Computed values

Ru adatoms on Ru(0001), 1.02 nm² of surface per periodic cell
functional: rev-vdW-DF2
remark: lies above a mixture of thinner and denser layers in rev-vdW-DF2
work function at an adsorbate density of 3.9 nm⁻²: 4.66 eV
mean atoms-in-molecules (Bader) net charge per adsorbate at 3.9 per square nanometre: -0.03 e
work function at an adsorbate density of 5.9 nm⁻²: 4.64 eV
mean atoms-in-molecules (Bader) net charge per adsorbate at 5.9 per square nanometre: -0.05 e
work function at an adsorbate density of 7.9 nm⁻²: 4.78 eV
mean atoms-in-molecules (Bader) net charge per adsorbate at 7.9 per square nanometre: -0.04 e

F adatom overlayer on Hf/N-terminated HfN(100), 1.03 nm² of surface per periodic cell
functional: rev-vdW-DF2
remark: the program warned about an electronic state
work function at an adsorbate density of 7.8 nm⁻²: 6.51 eV
mean atoms-in-molecules (Bader) net charge per adsorbate at 7.8 per square nanometre: -0.65 e
work function at an adsorbate density of 9.7 nm⁻²: 7.27 eV
mean atoms-in-molecules (Bader) net charge per adsorbate at 9.7 per square nanometre: -0.63 e
work function at an adsorbate density of 11.7 nm⁻²: 6.57 eV
mean atoms-in-molecules (Bader) net charge per adsorbate at 11.7 per square nanometre: -0.68 e

iridium (Fm-3m), freestanding 1.36 nm (110) film, number of atomic layers N = 10
functional: PBEsol on rescaled r²SCAN geometries
remark: this method missed its lab check on elements' work functions
workfunction ϕ: 5.07 eV

N(CH3)2 overlayer on RhAl(110) with both Al and Rh exposed, 1.01 nm² of surface per periodic cell
functional: rev-vdW-DF2
work function at an adsorbate density of 4.0 nm⁻²: 3.50 eV
mean atoms-in-molecules (Bader) net charge per adsorbate at 4.0 per square nanometre: -0.67 e
work function at an adsorbate density of 4.9 nm⁻²: 3.81 eV
mean atoms-in-molecules (Bader) net charge per adsorbate at 4.9 per square nanometre: -0.67 e
work function at an adsorbate density of 5.9 nm⁻²: 3.77 eV
mean atoms-in-molecules (Bader) net charge per adsorbate at 5.9 per square nanometre: -0.68 e

N-covered Mo(100) at a coverage of 15.2 N atoms/nm², starting from the clean surface, simulation cell with a 0.79 nm² cross-section parallel to the surface
functional: RPBE//r²SCAN+rVV10
remark: a rebuilt layer, which a real surface needn't reach; r2SCAN+rVV10 missed its lab check on level shifts; r2SCAN+rVV10's magnetism here may be an artefact
vacuum level relative to the Fermi level: 3.79 eV
Δφ vs. the unmodified surface: -0.12 eV

initially bare Cu(100), after adsorbing 7.9 H per nm², 1.01 nm² cell
functional: r²SCAN+rVV10
remark: a rebuilt layer, which a real surface needn't reach; this method missed its lab check on level shifts
vacuum level relative to the Fermi level: 4.72 eV
Δφ vs. the unmodified surface: 0.13 eV

niobium arsenide (I41md), freestanding 1.18 nm (001) film, 8 atomic layers thick, inequivalent surfaces, Nb termination on top
functional: r2SCAN
remark: this method missed its lab check on elements' work functions; magnetic here, unlike the bulk, perhaps spuriously
WF (avg. of top and bottom faces): 4.44 eV

coherent epitaxial Os film on Zn(0001), 3-ML overlayer
functional: r²SCAN+rVV10
vacuum level relative to the Fermi level: 5.59 eV
shortest adlayer–Zn(substrate) interatomic distance, first adlayer: 2.72 angstrom
Bader atomic charge averaged over the first layer: -0.16 e
magnitude of the Hirshfeld spin moment per top-layer atom: 0.00 Bohr magnetons
top-layer d-band center, εd − EF: -1.92 eV